Calculated properties

DFT (r2SCAN) predicts that centrosymmetric orthorhombic (Pbcn) HfO2 with Zr dopants on 75% of the metal sites (cell and ions relaxed to zero stress, single Zr24Hf8O64 SQS cell) has a shortest edge of the pseudocubic cell of 4.968 Å, a middle edge of the pseudocubic cell of 5.230 Å and a longest edge of the pseudocubic cell of 5.728 Å. PBE0-D3(BJ)//ωB97X-D3(BJ) predicts that the gas-phase dissociative ionization e⁻ + GaO(OH) → Ga(OH)⁺ + O + 2 e⁻ (remark: not checked against measurements) has a thermochemical threshold energy at 0 K of 12.59 eV. rev-vdW-DF2 predicts that CH3C(CH2)2NH2 bound to the (001) face of β-Mo2N terminated by both molybdenum and nitrogen (remark: this method missed its lab check) has a formation energy (against CH4(g), NH3(g) and H2(g)) of 1.37 eV. HSE06 on r2SCAN geometries predicts that an O atom (bonded to 1 In and 3 Zn; 2.97 Å from the defect) at interstitial H (charge +1; as a hydroxyl; nearest metals Zn at 2.3 Å, Zn at 2.4 Å, Zn at 2.4 Å, Zn at 2.6 Å and Zn at 2.6 Å) in a-In-Zn-O (cation ratio In:Zn = 1:3) (remark: such values missed their lab check; a learned potential made the glass) has a quadrupole coupling C_Q of ¹⁷O of 3.57 MHz. r2SCAN ΔSCF on r2SCAN+rVV10 geometries gives an O atom (bonded to C; one of 2 alike) of intact adsorbed Mo(CO)6 on distorted cubic TaN(100) without adsorbates (coverage = 0.65/nm2) (remark: not checked against measurements; the thin slab distorts; the surface is metastable, as it has a lower form; the slab is probably too thin, so it may be 0.4 eV off; a charge-transfer final state, so the main line may lie higher) a core-level O 1s binding-energy shift (relative to O bonded to C in gaseous hexacarbonylmolybdenum, after adding the adsorbate-free surface's work function) of -3.58 eV and a final-state (screening) part of the O 1s shift (relative to O bonded to C in gaseous hexacarbonylmolybdenum, after adding the adsorbate-free surface's work function) of -2.22 eV. RPBE//rev-vdW-DF2 predicts that atomic H adsorbed on Ir(211) precovered with 3.7 O per nm² (1.09 nm² cell) (remark: the same calculation in rev-vdW-DF2 missed its lab check on clean surfaces) has a formation energy (against H2(g)) of -0.37 eV and a change in adsorption energy from the clean surface (positive if weaker) of 0.28 eV. r2SCAN on r2SCAN+rVV10 geometries gives reacted SiCl2 (inserted into a surface Si-O bond) on am-SiO2 with a surface OH concentration of 4.1 per nm² (coverage = 0.69/nm2) (remark: one small patch, and a learned potential made the glass; the surface is metastable, as it has a lower form; other products may be lower) a shift of the vacuum level by the adsorbate (relative to the adsorbate-free surface) of -0.02 eV. HSE06 on r2SCAN geometries gives a recoiling Ge atom in SiGe (F-43m) (bonded to 4 Si, 144-atom cell at 0 K, kicked along [0.17 -1 0.01], 48° from pointing at a bonded neighbour, on a line that passes 1.6 Å from the Si atom 4.3 Å ahead, one trajectory after a recoil of 18.8 eV) (remark: not checked against measurements) an energy stored in the relaxed damage of 7.11 eV. PBEsol ΔSCF on r2SCAN+rVV10 geometries predicts that a surface Zn atom (bonded to 3 O, and to O of the adsorbate; 3.4 Å below the adsorbate-free surface's top heavy atom) beside the adsorbed product of the step O-Zr(NEtMe)3* + H2O → O-Zr(NEtMe)2(OH)* + HNEtMe (earlier: Zr(NEtMe)4 binds at O-H and loses NEtMe as HNEtMe) on amorphous InGaZnO4 with 6.9 OH per nm² (coverage 0.86 per nm²) (remark: its lab check passed, but had no case like this; one small patch, and a learned potential made the glass; the surface is metastable, as it has a lower form; the product may have lower forms) has a core-level Zn 2p3/2 binding-energy shift (relative to the substrate's own line) of 0.03 eV. RPBE on r2SCAN geometries gives La on Sc's site in Al3Sc (Pm-3m) (remark: not checked against measurements) a solution energy (against bulk La and bulk Sc) of 1.07 eV. r2SCAN+rVV10 gives the ligand transfer F* + In(CH3)3 → CH3* + InF(CH3)2, which hands CH3 to a top La atom (originally bonded to 9 F) on LaF3(0001) facet (periodic surface cell, 1.33 nm² in area) a zero-point correction to the adsorption energy before reaction of 0.05 eV and a zero-point correction to the reaction energy (from the separated reactants to the separated products) of -0.02 eV. DFT (r2SCAN) predicts that a Zn atom (bonded to 4 O; to 5 O without the defect; 2.61 Å from the defect) at an O vacancy (charge +2; the missing O was bonded to 2 In and 2 Zn; nearest metals In at 2.5 Å, Zn at 2.6 Å, Zn at 2.6 Å, Zn at 2.6 Å and In at 2.7 Å) in a-InGaZnO (In:Ga:Zn = 5:1:6) (remark: not checked against measurements; a learned potential made the glass; without the cell's charged background, about 0.2 eV higher per unit of positive charge; with the core hole its sign may differ) has an initial-state Zn 1s binding-energy shift (relative to its element's mean in the defect-free film) of 0.60 eV and an initial-state Zn 1s binding-energy shift (relative to the same atom without the defect) of 0.50 eV. CCSD(T)//ωB97X-D3(BJ) predicts that the gas-phase dissociative electron attachment e⁻ + TiMeCl → TiMe⁻ + Cl (remark: not checked against measurements) has a thermochemical threshold energy at 0 K of 4.18 eV. ωB97M-V/C-PCM//B3LYP-D4 gives Si–N bond cleavage by aqueous HF2⁻ in the silicon nitride cluster model SiF3-NHSiH3 (no further explicit waters, etchant at 1 mol/L, associative path) (remark: this method missed its lab check; with so few waters the separated reactants lie too high, so the etchant seems too reactive) a Gibbs energy of the reactant complex relative to the separated reactants (25 °C) of 10.9 kJ/mol, a Gibbs energy of the first transition state relative to the separated reactants (Si-F forms, 25 °C) of 15.6 kJ/mol, a Gibbs energy of the first intermediate relative to the separated reactants (adduct, 25 °C) of -35.0 kJ/mol, a Gibbs energy of the second transition state relative to the separated reactants (Si-F forms and H transfer, 25 °C) of 7.5 kJ/mol, a Gibbs energy of the second intermediate relative to the separated reactants (adduct, 25 °C) of -98.7 kJ/mol and a Gibbs energy of the product complex relative to the separated reactants (25 °C) of -78.0 kJ/mol. ωB97M-V/C-PCM//B3LYP-D4 predicts that the aqueous oxidation of the Si-H bond of Si(SiH3)(CH3)(OH)-H (a cluster model of silicon with carbon) by peracetic acid (multistep oxidation in 1 M etchant with 3 extra explicit solvent waters) (remark: this method missed its lab check; a lower path may exist) has a Gibbs energy barrier at 25 °C (largest rise from the reactants or any minimum reached first) of 126.1 kJ/mol and a log10 of the Eyring rate per bond in s⁻¹ (25 °C, 1 mol/L of etchant) of -9.3. ωB97M-V//r2SCAN+rVV10 with a CCSD(T) cluster correction predicts that the etch step (*Ge)(*Si)(*SiH)SiF + HF(g) → (*Ge)(*SiH)SiF2 + *SiH (HF breaking the Si-Si back bond; Ge in place of one of the site's Si neighbours) on Si(100)(2×1)-H, one H atop each dimer atom (periodic surface cell, 1.18 nm² in area) (remark: not checked against measurements) has an adsorption energy before reaction (negative if bound) of -0.34 eV and a reaction energy (from the separated reactants to the product) of -0.81 eV.